Relaxed structures from a DFT study of these cases:
- a 2-atom Mn cluster on bare β-Mo2N(001)
- a single Mn adatom on bare β-Mo2N(001)
- a 3-atom Mn cluster on bare β-Mo2N(001)
- a 4-atom Mn cluster on bare β-Mo2N(001)
- a 5-atom Mn cluster on bare β-Mo2N(001)
- a 6-atom Mn cluster on bare β-Mo2N(001)

They can include metastable forms and reference structures, such as a clean host or a free molecule. Learned potentials proposed many of the starting structures, and made any amorphous part.

A slab (Mn5Mo64N32, net moment 1.8 μB), relaxed in PBEsol with the first 48 atoms held:
101
Lattice="12.0144 0 0 0 12.0144 0 0 0 24.9" pbc="T T F"
Mo 3.004 0 2
Mo 9.011 0 2
Mo 0 3.004 2
Mo 6.007 3.004 2
Mo 3.004 6.007 2
Mo 9.011 6.007 2
Mo 0 9.011 2
Mo 6.007 9.011 2
N 4.505 1.502 2.11
N 10.513 1.502 2.11
N 1.502 4.505 2.11
N 7.509 4.505 2.11
N 4.505 7.509 2.11
N 10.513 7.509 2.11
N 1.502 10.513 2.11
N 7.509 10.513 2.11
Mo 0 0 2.221
Mo 6.007 0 2.221
Mo 3.004 3.004 2.221
Mo 9.011 3.004 2.221
Mo 0 6.007 2.221
Mo 6.007 6.007 2.221
Mo 3.004 9.011 2.221
Mo 9.011 9.011 2.221
Mo 1.502 1.502 3.975
Mo 7.509 1.502 3.975
Mo 4.505 4.505 3.975
Mo 10.513 4.505 3.975
Mo 1.502 7.509 3.975
Mo 7.509 7.509 3.975
Mo 4.505 10.513 3.975
Mo 10.513 10.513 3.975
N 3.004 0 4.085
N 9.011 0 4.085
N 0 3.004 4.085
N 6.007 3.004 4.085
N 3.004 6.007 4.085
N 9.011 6.007 4.085
N 0 9.011 4.085
N 6.007 9.011 4.085
Mo 4.505 1.502 4.196
Mo 10.513 1.502 4.196
Mo 1.502 4.505 4.196
Mo 7.509 4.505 4.196
Mo 4.505 7.509 4.196
Mo 10.513 7.509 4.196
Mo 1.502 10.513 4.196
Mo 7.509 10.513 4.196
Mo 6.032 5.982 6.025
Mo 2.978 9.036 6.024
Mo 11.998 0.018 6.142
N 1.495 1.511 6.054
N 7.513 1.496 6.054
Mo 9.029 2.987 6.142
N 4.504 4.505 6.058
N 10.522 4.499 6.054
N 1.501 7.507 6.058
N 7.513 7.514 6.066
N 4.51 10.516 6.066
N 10.506 10.517 6.054
Mo 3.005 3.017 6.164
Mo 0.013 6.009 6.164
Mo 9.001 9.01 6.167
Mo 6.006 12.005 6.167
Mo 3.001 0.016 6.257
Mo 9.027 0.017 6.27
Mo 6.007 2.994 6.257
Mo 12 2.989 6.268
Mo 2.938 5.942 6.252
Mo 9.026 6.004 6.257
Mo 12.005 9.01 6.257
Mo 6.073 9.076 6.26
Mo 4.505 1.5 7.945
Mo 10.514 1.503 7.95
Mo 7.544 4.47 7.932
Mo 4.505 7.509 7.923
Mo 10.511 7.509 7.945
Mo 1.467 10.547 7.932
Mo 1.515 1.475 8.024
Mo 7.503 1.532 8.024
Mo 1.537 4.54 8.011
Mo 10.486 4.519 8.024
Mo 7.487 10.491 8.016
Mo 10.543 10.507 8.023
Mo 4.447 4.454 8.082
N 6.092 5.929 8.077
Mo 1.45 7.451 8.082
Mo 7.564 7.578 8.084
N 2.927 9.094 8.076
Mo 4.574 10.568 8.084
N 11.991 0.031 8.322
N 6.032 0.065 8.325
N 2.983 2.95 8.326
N 9.042 2.979 8.322
N 11.961 5.987 8.326
N 9.076 9.035 8.325
Mn 5.866 8.87 9.599
Mn 3.134 6.138 9.763
Mn 5.602 6.266 9.88
Mn 3.261 8.608 9.88
Mn 4.772 7.777 11.445

A slab (Mn5Mo64N32, net moment 7.5 μB), relaxed in PBEsol with the first 48 atoms held:
101
Lattice="12.0144 0 0 0 12.0144 0 0 0 24.9" pbc="T T F"
Mo 3.004 0 2
Mo 9.011 0 2
Mo 0 3.004 2
Mo 6.007 3.004 2
Mo 3.004 6.007 2
Mo 9.011 6.007 2
Mo 0 9.011 2
Mo 6.007 9.011 2
N 4.505 1.502 2.11
N 10.513 1.502 2.11
N 1.502 4.505 2.11
N 7.509 4.505 2.11
N 4.505 7.509 2.11
N 10.513 7.509 2.11
N 1.502 10.513 2.11
N 7.509 10.513 2.11
Mo 0 0 2.221
Mo 6.007 0 2.221
Mo 3.004 3.004 2.221
Mo 9.011 3.004 2.221
Mo 0 6.007 2.221
Mo 6.007 6.007 2.221
Mo 3.004 9.011 2.221
Mo 9.011 9.011 2.221
Mo 1.502 1.502 3.975
Mo 7.509 1.502 3.975
Mo 4.505 4.505 3.975
Mo 10.513 4.505 3.975
Mo 1.502 7.509 3.975
Mo 7.509 7.509 3.975
Mo 4.505 10.513 3.975
Mo 10.513 10.513 3.975
N 3.004 0 4.085
N 9.011 0 4.085
N 0 3.004 4.085
N 6.007 3.004 4.085
N 3.004 6.007 4.085
N 9.011 6.007 4.085
N 0 9.011 4.085
N 6.007 9.011 4.085
Mo 4.505 1.502 4.196
Mo 10.513 1.502 4.196
Mo 1.502 4.505 4.196
Mo 7.509 4.505 4.196
Mo 4.505 7.509 4.196
Mo 10.513 7.509 4.196
Mo 1.502 10.513 4.196
Mo 7.509 10.513 4.196
N 1.491 1.504 6.042
N 4.486 4.516 6.037
N 10.521 4.494 6.047
Mo 9.071 8.951 5.995
N 7.501 1.513 6.091
Mo 2.96 3.03 6.095
Mo 9.01 2.996 6.146
Mo 0.021 5.979 6.137
N 1.508 7.505 6.05
N 7.502 7.508 6.058
Mo 3.003 9.007 6.145
N 4.513 10.539 6.081
N 10.514 10.514 6.06
Mo 5.975 0.058 6.227
Mo 5.991 3.056 6.231
Mo 6.013 6.018 6.155
Mo 9.013 5.984 6.243
Mo 0.009 8.999 6.243
Mo 12.006 12.006 6.166
Mo 9.074 0.073 6.262
Mo 0.005 3.009 6.267
Mo 2.978 5.992 6.253
Mo 5.934 8.959 6.256
Mo 2.984 12.011 6.254
Mo 1.511 4.491 7.944
Mo 7.527 4.539 7.933
Mo 10.559 7.452 7.923
Mo 1.471 10.498 7.945
Mo 7.558 10.469 7.864
Mo 1.513 1.491 8.013
Mo 10.495 1.482 8.008
Mo 4.532 1.6 8.029
Mo 4.483 4.541 8.003
Mo 10.52 4.547 8.015
Mo 1.452 7.494 8.02
Mo 4.498 7.518 8.009
N 9.14 8.883 8.049
Mo 7.534 1.659 8.121
Mo 7.44 7.444 8.076
Mo 4.359 10.437 8.085
Mo 10.551 10.574 8.082
N 0.056 0.019 8.329
N 2.974 3.026 8.28
N 9.064 3.086 8.291
N 5.984 5.945 8.318
N 0.038 5.962 8.325
N 2.892 8.955 8.31
N 5.926 1.488 9.314
Mn 6.148 11.726 9.291
Mn 6.074 9.133 9.454
Mn 8.786 11.849 9.542
Mn 8.697 9.237 9.864
Mn 7.153 10.621 11.011

A slab (Mn5Mo64N32, net moment 15.4 μB), relaxed in r2SCAN+rVV10 with the first 48 atoms held:
101
Lattice="12.0144 0 0 0 12.0144 0 0 0 24.9" pbc="T T F"
Mo 3.004 0 2
Mo 9.011 0 2
Mo 0 3.004 2
Mo 6.007 3.004 2
Mo 3.004 6.007 2
Mo 9.011 6.007 2
Mo 0 9.011 2
Mo 6.007 9.011 2
N 4.505 1.502 2.11
N 10.513 1.502 2.11
N 1.502 4.505 2.11
N 7.509 4.505 2.11
N 4.505 7.509 2.11
N 10.513 7.509 2.11
N 1.502 10.513 2.11
N 7.509 10.513 2.11
Mo 0 0 2.221
Mo 6.007 0 2.221
Mo 3.004 3.004 2.221
Mo 9.011 3.004 2.221
Mo 0 6.007 2.221
Mo 6.007 6.007 2.221
Mo 3.004 9.011 2.221
Mo 9.011 9.011 2.221
Mo 1.502 1.502 3.975
Mo 7.509 1.502 3.975
Mo 4.505 4.505 3.975
Mo 10.513 4.505 3.975
Mo 1.502 7.509 3.975
Mo 7.509 7.509 3.975
Mo 4.505 10.513 3.975
Mo 10.513 10.513 3.975
N 3.004 0 4.085
N 9.011 0 4.085
N 0 3.004 4.085
N 6.007 3.004 4.085
N 3.004 6.007 4.085
N 9.011 6.007 4.085
N 0 9.011 4.085
N 6.007 9.011 4.085
Mo 4.505 1.502 4.196
Mo 10.513 1.502 4.196
Mo 1.502 4.505 4.196
Mo 7.509 4.505 4.196
Mo 4.505 7.509 4.196
Mo 10.513 7.509 4.196
Mo 1.502 10.513 4.196
Mo 7.509 10.513 4.196
Mo 9.011 3.003 5.934
N 1.505 1.493 6.067
N 7.513 1.505 6.074
Mo 3.005 3.001 6.14
N 4.5 4.512 6.067
N 10.508 4.501 6.074
Mo 5.958 6.056 6.147
N 1.495 7.502 6.067
N 7.5 7.512 6.066
Mo 9.008 9.012 6.14
N 4.511 10.518 6.067
N 10.52 10.508 6.067
Mo 0.05 11.965 6.147
Mo 6.026 0.019 6.19
Mo 11.995 5.988 6.187
Mo 3.004 9.011 6.156
Mo 0.055 3.049 6.285
Mo 5.948 2.955 6.285
Mo 3.006 6.025 6.286
Mo 9.056 6.062 6.284
Mo 0.018 9.013 6.285
Mo 5.992 9.012 6.288
Mo 3.005 11.999 6.288
Mo 8.963 11.955 6.284
Mo 4.518 1.549 8.034
Mo 10.511 1.505 7.992
N 9.011 3.004 7.952
Mo 1.49 4.459 8.032
Mo 7.513 4.504 7.993
Mo 1.524 7.531 8.044
Mo 4.489 7.526 7.968
Mo 10.466 7.497 8.031
Mo 1.519 10.496 7.968
Mo 4.484 10.491 8.045
Mo 7.557 10.525 8.034
Mo 7.404 1.396 8.136
Mo 1.458 1.519 8.076
Mo 4.55 4.487 8.076
Mo 10.62 4.612 8.134
Mo 7.527 7.465 8.075
Mo 10.495 10.556 8.076
N 3.003 3.004 8.266
N 5.931 6.083 8.282
N 9.011 9.01 8.266
N 0.076 11.938 8.283
N 0.083 6.09 8.351
N 3.004 9.011 8.384
N 5.925 11.932 8.352
Mn 9.119 0.208 9.836
Mn 11.807 2.899 9.836
Mn 6.215 3.111 9.837
Mn 8.907 5.801 9.837
Mn 9.013 3.005 9.939

A slab (Mn5Mo64N32, net moment 13.2 μB), relaxed in RPBE with the first 48 atoms held:
101
Lattice="12.0144 0 0 0 12.0144 0 0 0 24.9" pbc="T T F"
Mo 3.004 0 2
Mo 9.011 0 2
Mo 0 3.004 2
Mo 6.007 3.004 2
Mo 3.004 6.007 2
Mo 9.011 6.007 2
Mo 0 9.011 2
Mo 6.007 9.011 2
N 4.505 1.502 2.11
N 10.513 1.502 2.11
N 1.502 4.505 2.11
N 7.509 4.505 2.11
N 4.505 7.509 2.11
N 10.513 7.509 2.11
N 1.502 10.513 2.11
N 7.509 10.513 2.11
Mo 0 0 2.221
Mo 6.007 0 2.221
Mo 3.004 3.004 2.221
Mo 9.011 3.004 2.221
Mo 0 6.007 2.221
Mo 6.007 6.007 2.221
Mo 3.004 9.011 2.221
Mo 9.011 9.011 2.221
Mo 1.502 1.502 3.975
Mo 7.509 1.502 3.975
Mo 4.505 4.505 3.975
Mo 10.513 4.505 3.975
Mo 1.502 7.509 3.975
Mo 7.509 7.509 3.975
Mo 4.505 10.513 3.975
Mo 10.513 10.513 3.975
N 3.004 0 4.085
N 9.011 0 4.085
N 0 3.004 4.085
N 6.007 3.004 4.085
N 3.004 6.007 4.085
N 9.011 6.007 4.085
N 0 9.011 4.085
N 6.007 9.011 4.085
Mo 4.505 1.502 4.196
Mo 10.513 1.502 4.196
Mo 1.502 4.505 4.196
Mo 7.509 4.505 4.196
Mo 4.505 7.509 4.196
Mo 10.513 7.509 4.196
Mo 1.502 10.513 4.196
Mo 7.509 10.513 4.196
Mo 9.011 3.004 6.04
N 1.507 1.496 6.119
N 7.508 1.5 6.116
N 4.5 4.512 6.119
N 10.514 4.507 6.116
N 1.498 7.505 6.115
N 7.503 7.514 6.119
N 4.51 10.517 6.115
N 10.519 10.507 6.119
Mo 3.004 3.004 6.238
Mo 5.965 6.049 6.217
Mo 3.004 9.011 6.223
Mo 9.011 9.011 6.238
Mo 0.042 11.972 6.218
Mo 6.022 0.015 6.253
Mo 0.055 3.047 6.326
Mo 5.952 2.96 6.326
Mo 3.003 6.018 6.339
Mo 12 5.993 6.253
Mo 9.055 6.062 6.326
Mo 0.011 9.01 6.339
Mo 5.996 9.012 6.339
Mo 3.005 12.003 6.339
Mo 8.967 11.959 6.326
Mo 4.534 1.548 8.13
Mo 10.528 1.487 8.11
N 9.011 3.004 8.073
Mo 1.474 4.46 8.13
Mo 7.494 4.521 8.11
Mo 1.524 7.531 8.117
Mo 4.488 7.526 8.06
Mo 10.467 7.481 8.13
Mo 1.519 10.496 8.06
Mo 4.484 10.491 8.117
Mo 7.555 10.541 8.13
Mo 7.425 1.418 8.209
Mo 1.465 1.531 8.153
Mo 4.543 4.476 8.153
Mo 10.597 4.59 8.21
Mo 7.538 7.472 8.153
Mo 10.483 10.55 8.153
N 3.004 3.004 8.411
N 0.073 6.08 8.447
N 5.93 6.085 8.389
N 9.011 9.011 8.411
N 0.078 11.937 8.39
N 5.935 11.942 8.447
N 3.004 9.011 8.495
Mn 9.132 0.27 9.971
Mn 11.745 2.883 9.971
Mn 9.011 3.004 10.021
Mn 6.277 3.123 9.971
Mn 8.891 5.738 9.971

A slab (Mn5Mo64N32, net moment 13.3 μB), relaxed in r2SCAN+rVV10 with the first 48 atoms held:
101
Lattice="12.0144 0 0 0 12.0144 0 0 0 24.9" pbc="T T F"
Mo 3.004 0 2
Mo 9.011 0 2
Mo 0 3.004 2
Mo 6.007 3.004 2
Mo 3.004 6.007 2
Mo 9.011 6.007 2
Mo 0 9.011 2
Mo 6.007 9.011 2
N 4.505 1.502 2.11
N 10.513 1.502 2.11
N 1.502 4.505 2.11
N 7.509 4.505 2.11
N 4.505 7.509 2.11
N 10.513 7.509 2.11
N 1.502 10.513 2.11
N 7.509 10.513 2.11
Mo 0 0 2.221
Mo 6.007 0 2.221
Mo 3.004 3.004 2.221
Mo 9.011 3.004 2.221
Mo 0 6.007 2.221
Mo 6.007 6.007 2.221
Mo 3.004 9.011 2.221
Mo 9.011 9.011 2.221
Mo 1.502 1.502 3.975
Mo 7.509 1.502 3.975
Mo 4.505 4.505 3.975
Mo 10.513 4.505 3.975
Mo 1.502 7.509 3.975
Mo 7.509 7.509 3.975
Mo 4.505 10.513 3.975
Mo 10.513 10.513 3.975
N 3.004 0 4.085
N 9.011 0 4.085
N 0 3.004 4.085
N 6.007 3.004 4.085
N 3.004 6.007 4.085
N 9.011 6.007 4.085
N 0 9.011 4.085
N 6.007 9.011 4.085
Mo 4.505 1.502 4.196
Mo 10.513 1.502 4.196
Mo 1.502 4.505 4.196
Mo 7.509 4.505 4.196
Mo 4.505 7.509 4.196
Mo 10.513 7.509 4.196
Mo 1.502 10.513 4.196
Mo 7.509 10.513 4.196
Mo 3.017 2.988 5.972
Mo 11.998 6.022 5.963
N 1.502 1.505 6.079
N 7.518 1.5 6.071
N 4.5 4.502 6.079
N 10.516 4.506 6.078
N 1.498 7.503 6.079
N 7.497 7.507 6.07
N 4.503 10.5 6.071
N 10.511 10.521 6.07
Mo 0.01 0.019 6.193
Mo 9.03 3.013 6.192
Mo 5.988 5.996 6.193
Mo 2.992 8.992 6.192
Mo 9.002 9.019 6.157
Mo 6.017 12.004 6.158
Mo 11.954 2.944 6.3
Mo 6.019 3.011 6.29
Mo 8.997 5.997 6.288
Mo 3.062 6.066 6.302
Mo 0.009 9.024 6.289
Mo 6.025 9.028 6.302
Mo 2.995 12.002 6.289
Mo 8.994 11.996 6.302
Mo 4.525 1.484 7.962
Mo 10.523 1.512 8.034
N 3.052 2.954 8.007
Mo 1.5 4.508 7.962
Mo 7.507 4.504 7.972
N 11.971 6.05 7.998
Mo 4.497 7.5 8.034
Mo 10.498 7.526 7.963
Mo 1.502 10.514 7.972
Mo 7.51 10.511 7.966
Mo 1.42 1.441 8.123
Mo 7.467 1.503 8.051
Mo 10.447 4.425 8.122
Mo 4.569 4.588 8.122
Mo 7.555 7.506 8.051
Mo 1.583 7.577 8.121
Mo 10.515 10.471 8.051
Mo 4.503 10.558 8.051
N 8.934 2.969 8.374
N 6.084 6.043 8.374
N 8.99 9.034 8.362
N 3.04 9.089 8.374
N 11.98 11.939 8.374
N 6.033 11.99 8.364
Mn 0.095 3.104 9.806
Mn 2.902 5.912 9.805
Mn 2.931 3.075 9.979
Mn 0.055 5.951 9.976
Mn 1.495 4.515 11.577

A slab (Mn5Mo64N32, net moment 12.3 μB), relaxed in RPBE with the first 48 atoms held:
101
Lattice="12.0144 0 0 0 12.0144 0 0 0 24.9" pbc="T T F"
Mo 3.004 0 2
Mo 9.011 0 2
Mo 0 3.004 2
Mo 6.007 3.004 2
Mo 3.004 6.007 2
Mo 9.011 6.007 2
Mo 0 9.011 2
Mo 6.007 9.011 2
N 4.505 1.502 2.11
N 10.513 1.502 2.11
N 1.502 4.505 2.11
N 7.509 4.505 2.11
N 4.505 7.509 2.11
N 10.513 7.509 2.11
N 1.502 10.513 2.11
N 7.509 10.513 2.11
Mo 0 0 2.221
Mo 6.007 0 2.221
Mo 3.004 3.004 2.221
Mo 9.011 3.004 2.221
Mo 0 6.007 2.221
Mo 6.007 6.007 2.221
Mo 3.004 9.011 2.221
Mo 9.011 9.011 2.221
Mo 1.502 1.502 3.975
Mo 7.509 1.502 3.975
Mo 4.505 4.505 3.975
Mo 10.513 4.505 3.975
Mo 1.502 7.509 3.975
Mo 7.509 7.509 3.975
Mo 4.505 10.513 3.975
Mo 10.513 10.513 3.975
N 3.004 0 4.085
N 9.011 0 4.085
N 0 3.004 4.085
N 6.007 3.004 4.085
N 3.004 6.007 4.085
N 9.011 6.007 4.085
N 0 9.011 4.085
N 6.007 9.011 4.085
Mo 4.505 1.502 4.196
Mo 10.513 1.502 4.196
Mo 1.502 4.505 4.196
Mo 7.509 4.505 4.196
Mo 4.505 7.509 4.196
Mo 10.513 7.509 4.196
Mo 1.502 10.513 4.196
Mo 7.509 10.513 4.196
N 1.499 1.501 6.124
N 7.518 1.502 6.121
Mo 3.015 2.992 6.083
N 4.506 4.508 6.124
N 10.512 4.503 6.124
Mo 12.002 6.02 6.078
N 1.504 7.51 6.124
N 7.501 7.509 6.121
N 4.506 10.504 6.121
N 10.513 10.521 6.121
Mo 9.001 9.021 6.226
Mo 6.018 12.003 6.227
Mo 0.009 0.016 6.263
Mo 6.019 3.008 6.343
Mo 9.027 3.013 6.263
Mo 11.965 2.955 6.342
Mo 5.992 5.998 6.263
Mo 8.998 6.003 6.342
Mo 3.053 6.056 6.342
Mo 0.005 9.023 6.342
Mo 2.995 8.995 6.263
Mo 2.999 12.002 6.343
Mo 6.021 9.024 6.35
Mo 8.997 12.001 6.35
Mo 4.531 1.476 8.063
Mo 7.478 1.499 8.126
Mo 10.528 1.517 8.122
Mo 1.501 4.506 8.093
Mo 7.508 4.505 8.067
N 11.962 6.06 8.146
Mo 4.49 7.493 8.122
Mo 7.541 7.511 8.125
Mo 10.49 7.532 8.064
Mo 1.502 10.513 8.067
Mo 4.508 10.544 8.126
Mo 7.51 10.512 8.065
Mo 10.511 10.481 8.125
Mo 1.423 1.462 8.196
N 3.061 2.946 8.153
Mo 10.47 4.427 8.196
Mo 4.545 4.585 8.196
Mo 1.581 7.551 8.196
N 8.944 2.974 8.479
N 6.075 6.036 8.479
N 8.986 9.036 8.479
N 3.033 9.078 8.479
N 11.985 11.947 8.479
N 6.035 11.987 8.481
Mn 0.111 3.118 9.936
Mn 2.889 5.897 9.935
Mn 2.901 3.106 10.118
Mn 0.094 5.913 10.115
Mn 1.5 4.509 11.665

A slab (Mn6Mo64N32, net moment 8.2 μB), relaxed in PBEsol with the first 48 atoms held:
102
Lattice="12.0144 0 0 0 12.0144 0 0 0 24.9" pbc="T T F"
Mo 3.004 0 2
Mo 9.011 0 2
Mo 0 3.004 2
Mo 6.007 3.004 2
Mo 3.004 6.007 2
Mo 9.011 6.007 2
Mo 0 9.011 2
Mo 6.007 9.011 2
N 4.505 1.502 2.11
N 10.513 1.502 2.11
N 1.502 4.505 2.11
N 7.509 4.505 2.11
N 4.505 7.509 2.11
N 10.513 7.509 2.11
N 1.502 10.513 2.11
N 7.509 10.513 2.11
Mo 0 0 2.221
Mo 6.007 0 2.221
Mo 3.004 3.004 2.221
Mo 9.011 3.004 2.221
Mo 0 6.007 2.221
Mo 6.007 6.007 2.221
Mo 3.004 9.011 2.221
Mo 9.011 9.011 2.221
Mo 1.502 1.502 3.975
Mo 7.509 1.502 3.975
Mo 4.505 4.505 3.975
Mo 10.513 4.505 3.975
Mo 1.502 7.509 3.975
Mo 7.509 7.509 3.975
Mo 4.505 10.513 3.975
Mo 10.513 10.513 3.975
N 3.004 0 4.085
N 9.011 0 4.085
N 0 3.004 4.085
N 6.007 3.004 4.085
N 3.004 6.007 4.085
N 9.011 6.007 4.085
N 0 9.011 4.085
N 6.007 9.011 4.085
Mo 4.505 1.502 4.196
Mo 10.513 1.502 4.196
Mo 1.502 4.505 4.196
Mo 7.509 4.505 4.196
Mo 4.505 7.509 4.196
Mo 10.513 7.509 4.196
Mo 1.502 10.513 4.196
Mo 7.509 10.513 4.196
Mo 9.049 2.966 5.901
N 7.504 1.503 6.048
N 10.512 4.511 6.048
N 1.497 7.511 6.047
N 4.504 10.518 6.047
N 1.507 1.501 6.055
N 4.505 4.52 6.068
N 7.495 7.509 6.068
Mo 2.993 9.021 6.135
N 10.513 10.507 6.055
Mo 0.048 11.967 6.12
Mo 6.016 0.003 6.155
Mo 5.92 2.94 6.243
Mo 3.003 3.01 6.155
Mo 0.064 3.061 6.232
Mo 5.968 6.046 6.17
Mo 12.011 5.999 6.156
Mo 9.074 6.095 6.243
Mo 9.004 9.011 6.155
Mo 8.953 11.951 6.232
Mo 3.006 6.028 6.257
Mo 0.018 9.031 6.251
Mo 5.986 9.008 6.256
Mo 2.983 11.996 6.252
N 9.002 3.013 7.916
Mo 7.531 4.484 7.889
Mo 4.508 1.527 8.03
Mo 10.512 1.502 7.998
Mo 1.475 4.468 8.026
Mo 1.516 7.531 8.015
Mo 10.487 7.507 8.03
Mo 4.449 7.566 7.967
Mo 1.503 10.512 7.953
Mo 4.483 10.498 8.015
Mo 7.546 10.539 8.025
Mo 7.425 1.398 8.09
Mo 1.441 1.546 8.05
Mo 4.494 4.453 8.085
Mo 10.617 4.59 8.09
Mo 7.561 7.521 8.085
Mo 10.468 10.574 8.05
N 0.059 11.956 8.241
N 2.977 2.986 8.287
N 0.074 6.082 8.299
N 5.865 6.149 8.331
N 2.975 9.04 8.332
N 9.028 9.037 8.287
N 5.932 11.94 8.299
Mn 6.151 3.045 9.576
Mn 8.969 5.863 9.576
Mn 9.108 0.304 9.701
Mn 11.71 2.907 9.701
Mn 8.912 3.102 9.81
Mn 6.588 5.426 9.919

A slab (Mn6Mo64N32, net moment 23.8 μB), relaxed in PBEsol with the first 48 atoms held:
102
Lattice="12.0144 0 0 0 12.0144 0 0 0 24.9" pbc="T T F"
Mo 3.004 0 2
Mo 9.011 0 2
Mo 0 3.004 2
Mo 6.007 3.004 2
Mo 3.004 6.007 2
Mo 9.011 6.007 2
Mo 0 9.011 2
Mo 6.007 9.011 2
N 4.505 1.502 2.11
N 10.513 1.502 2.11
N 1.502 4.505 2.11
N 7.509 4.505 2.11
N 4.505 7.509 2.11
N 10.513 7.509 2.11
N 1.502 10.513 2.11
N 7.509 10.513 2.11
Mo 0 0 2.221
Mo 6.007 0 2.221
Mo 3.004 3.004 2.221
Mo 9.011 3.004 2.221
Mo 0 6.007 2.221
Mo 6.007 6.007 2.221
Mo 3.004 9.011 2.221
Mo 9.011 9.011 2.221
Mo 1.502 1.502 3.975
Mo 7.509 1.502 3.975
Mo 4.505 4.505 3.975
Mo 10.513 4.505 3.975
Mo 1.502 7.509 3.975
Mo 7.509 7.509 3.975
Mo 4.505 10.513 3.975
Mo 10.513 10.513 3.975
N 3.004 0 4.085
N 9.011 0 4.085
N 0 3.004 4.085
N 6.007 3.004 4.085
N 3.004 6.007 4.085
N 9.011 6.007 4.085
N 0 9.011 4.085
N 6.007 9.011 4.085
Mo 4.505 1.502 4.196
Mo 10.513 1.502 4.196
Mo 1.502 4.505 4.196
Mo 7.509 4.505 4.196
Mo 4.505 7.509 4.196
Mo 10.513 7.509 4.196
Mo 1.502 10.513 4.196
Mo 7.509 10.513 4.196
Mo 11.996 0.027 5.973
N 10.508 4.513 6.044
N 7.516 7.505 6.044
Mo 3.03 8.992 5.973
N 1.508 1.506 6.054
N 7.51 1.501 6.059
Mo 8.976 3.024 6.131
N 4.504 4.506 6.059
Mo 6.028 5.973 6.131
N 1.506 7.507 6.056
N 4.51 10.519 6.054
N 10.51 10.517 6.056
Mo 6.002 0.002 6.165
Mo 3.06 0.056 6.248
Mo 0.014 3.022 6.232
Mo 3.006 2.999 6.165
Mo 0.01 6.015 6.156
Mo 6.026 9.025 6.232
Mo 9.018 9.021 6.156
Mo 11.955 8.952 6.225
Mo 6.026 3.023 6.25
Mo 2.985 5.983 6.263
Mo 8.984 5.98 6.26
Mo 8.987 11.996 6.262
N 12.001 0.034 7.983
Mo 4.485 1.482 8.026
Mo 10.512 1.505 7.99
Mo 1.524 4.526 8.017
Mo 7.507 4.503 7.964
Mo 10.515 4.464 8.011
Mo 4.508 7.508 7.989
Mo 7.467 7.511 8.011
Mo 10.529 7.525 8.015
N 3.038 8.997 7.983
Mo 1.502 10.513 8.017
Mo 7.529 10.534 8.017
Mo 1.567 1.55 8.077
Mo 7.542 1.485 8.052
Mo 4.489 4.539 8.052
Mo 1.403 7.459 8.099
Mo 10.463 10.414 8.098
Mo 4.554 10.578 8.077
N 6.034 0.028 8.307
N 3.032 3.031 8.307
N 8.985 3.046 8.286
N 11.945 5.941 8.29
N 6.05 5.981 8.287
N 8.945 8.942 8.29
Mn 9.19 0.015 9.634
Mn 3.018 6.187 9.634
Mn 0.137 9.148 9.689
Mn 2.857 11.868 9.682
Mn 2.997 8.996 9.904
Mn 12 12.008 9.905

A slab (Mn6Mo64N32, net moment 9 μB), relaxed in PBEsol with the first 48 atoms held:
102
Lattice="12.0144 0 0 0 12.0144 0 0 0 24.9" pbc="T T F"
Mo 3.004 0 2
Mo 9.011 0 2
Mo 0 3.004 2
Mo 6.007 3.004 2
Mo 3.004 6.007 2
Mo 9.011 6.007 2
Mo 0 9.011 2
Mo 6.007 9.011 2
N 4.505 1.502 2.11
N 10.513 1.502 2.11
N 1.502 4.505 2.11
N 7.509 4.505 2.11
N 4.505 7.509 2.11
N 10.513 7.509 2.11
N 1.502 10.513 2.11
N 7.509 10.513 2.11
Mo 0 0 2.221
Mo 6.007 0 2.221
Mo 3.004 3.004 2.221
Mo 9.011 3.004 2.221
Mo 0 6.007 2.221
Mo 6.007 6.007 2.221
Mo 3.004 9.011 2.221
Mo 9.011 9.011 2.221
Mo 1.502 1.502 3.975
Mo 7.509 1.502 3.975
Mo 4.505 4.505 3.975
Mo 10.513 4.505 3.975
Mo 1.502 7.509 3.975
Mo 7.509 7.509 3.975
Mo 4.505 10.513 3.975
Mo 10.513 10.513 3.975
N 3.004 0 4.085
N 9.011 0 4.085
N 0 3.004 4.085
N 6.007 3.004 4.085
N 3.004 6.007 4.085
N 9.011 6.007 4.085
N 0 9.011 4.085
N 6.007 9.011 4.085
Mo 4.505 1.502 4.196
Mo 10.513 1.502 4.196
Mo 1.502 4.505 4.196
Mo 7.509 4.505 4.196
Mo 4.505 7.509 4.196
Mo 10.513 7.509 4.196
Mo 1.502 10.513 4.196
Mo 7.509 10.513 4.196
N 1.51 1.495 6.049
N 4.507 4.509 6.046
Mo 5.969 6.053 5.955
N 7.517 7.515 6.05
N 4.503 10.521 6.044
N 7.52 1.501 6.061
Mo 3.003 3.004 6.136
Mo 9.04 2.978 6.113
N 10.514 4.505 6.062
N 1.498 7.512 6.061
Mo 2.963 9.036 6.13
N 10.515 10.507 6.051
Mo 0.022 11.996 6.144
Mo 6.02 0.009 6.157
Mo 5.953 2.928 6.239
Mo 12.009 6.014 6.16
Mo 9.002 9.003 6.168
Mo 6.042 9.057 6.234
Mo 12.012 2.99 6.256
Mo 2.981 5.988 6.252
Mo 9.082 6.076 6.252
Mo 0.019 9.033 6.259
Mo 2.982 11.979 6.259
Mo 9.021 12.008 6.261
Mo 10.569 1.457 7.95
Mo 7.487 4.523 7.916
Mo 1.47 1.488 8.018
Mo 4.543 1.517 8.016
Mo 1.518 4.526 8.012
N 6.012 6.047 7.98
Mo 4.495 7.505 7.98
Mo 10.483 7.48 8.029
Mo 1.511 10.507 7.959
Mo 4.533 10.48 8.012
Mo 7.514 10.521 7.956
Mo 10.52 10.522 8.02
Mo 7.443 1.484 8.079
Mo 4.409 4.399 8.078
Mo 10.537 4.558 8.079
Mo 1.556 7.468 8.058
Mo 7.57 7.579 8.068
N 9.12 2.885 8.205
N 2.938 2.922 8.281
N 0.017 6.031 8.295
N 2.991 9.06 8.275
N 9.036 9.081 8.331
N 0.028 11.972 8.327
N 5.999 11.96 8.312
Mn 8.855 5.928 9.634
Mn 6.072 3.142 9.664
Mn 3.298 6.05 9.661
Mn 6.027 5.693 9.833
Mn 8.539 3.473 9.916
Mn 7.287 4.717 11.528
